* diamond cubic silicon (Fd3̄m, no. 227), substitutional Sb neighboring substitutional Te, charge 0, spin 1/2, about C3v symmetry, nucleus: Te with 3 Si at 2.56 to 2.57 Å and 1 Sb at 3.25 Å, part of the defect, 2.56 Å from the atom with the most spin: DD-PBE0 on HSE06 geometries (remark: the cell is far too small for this state; the isotropic part lacks core polarization) isotropic ¹²⁵Te hyperfine coupling a -1769 MHz, anisotropic ¹²⁵Te hyperfine constant b (A∥ = a + 2b) -40.2 MHz